Simulation summary

Crystal & Case & Theory & Remark & Thermochemical threshold energy at 0 K [eV] \\
\hline
the gas-phase dissociative electron attachment e⁻ + SeOF → SeO⁻ + F & - & CCSD(T)//ωB97X-D3(BJ) & not checked against measurements & 1.99 \\
gas-phase DEA channel MoF$_5$(NCO) + e⁻ → MoF$_5$ + NCO⁻ & - & r²SCAN-D4//ωB97X-D3(BJ) & not checked against measurements & -0.51 \\
the gas-phase dissociative electron attachment e⁻ + iPr-fmd → (CH3)2CHNCNCH(CH3)2⁻ + H & parent molecule: the neutral radical of the N,N'-diisopropylformamidinato ligand & PBE0-D3(BJ)//ωB97X-D3(BJ) & not checked against measurements & 1.84 \\
dissociative electron ionisation of an isolated Co(SiH$_3$)(CO)$_4$ molecule into Co(SiH$_3$)(CO)$_3$⁺, neutral CO and 2 outgoing electrons & - & B2GP-PLYP-D3(BJ)//ωB97X-D3(BJ) & not checked against measurements; the double hybrid and the other functionals disagree; spin-contaminated & 11.24 \\
the gas-phase dissociative electron attachment e⁻ + InCl3(PH3) → InCl2(PH3)⁻ + Cl & - & ωB97M-V//ωB97X-D3(BJ) & not checked against measurements & 0.90 \\
gas-phase dissociative ionization e⁻ + Si(vinyl)Cl → Si(vinyl) + Cl⁺ + 2 e⁻ & - & CCSD(T)//ωB97X-D3(BJ) & not checked against measurements & 17.40 \\
gas-phase dissociative electron attachment e⁻ + ZnEtF → ZnEt⁻ + F & - & B2GP-PLYP-D3(BJ)//ωB97X-D3(BJ) & not checked against measurements & 4.72 \\
gas-phase ion-pair formation e⁻ + Al(iPr)Cl2 → Al(iPr)Cl⁺ + Cl⁻ + e⁻ & - & PBE0-D3(BJ)//ωB97X-D3(BJ) & not checked against measurements & 8.23 \\
the gas-phase dissociative ionization e⁻ + Al(OEt) → Al⁺ + OEt + 2 e⁻ & - & PBE0-D3(BJ)//ωB97X-D3(BJ) & not checked against measurements; a structure keeps a stray imaginary mode & 10.85 \\
the gas-phase dissociative ionization e⁻ + SiMe2(CF3) → SiMe2 + CF3⁺ + 2 e⁻ & - & B2GP-PLYP-D3(BJ)//ωB97X-D3(BJ) & not checked against measurements & 11.77 \\
the gas-phase dissociative ionization e⁻ + Sn(vinyl)3 → Sn(vinyl)2⁺ + C2H3 + 2 e⁻ & - & B2GP-PLYP-D3(BJ)//ωB97X-D3(BJ) & not checked against measurements & 9.54 \\
gas-phase dissociative ionization e⁻ + SiPhCl3 → SiPhCl2⁺ + Cl + 2 e⁻ & - & ωB97M-V//ωB97X-D3(BJ) & not checked against measurements & 11.51 \\
gas-phase dissociative ionization e⁻ + ZrF3(NMe2) → ZrF2(NMe2) + F⁺ + 2 e⁻ & - & r²SCAN-D4//ωB97X-D3(BJ) & not checked against measurements & 24.13 \\
the gas-phase dissociative electron attachment e⁻ + Si(CH2SiMe3)F3 → Si(CH2SiMe3)F2 + F⁻ & - & ωB97M-V//ωB97X-D3(BJ) & not checked against measurements & 3.73 \\
dissociation of an isolated WOI molecule into WI and O⁻ upon capture of a free electron & - & PBE0-D3(BJ)//ωB97X-D3(BJ) & not checked against measurements & 5.90 \\
gas-phase dissociative ionization e⁻ + CoMe(CO)2 → CoMe(CO) + CO⁺ + 2 e⁻ & - & CCSD(T)//ωB97X-D3(BJ) & not checked against measurements & 14.87 \\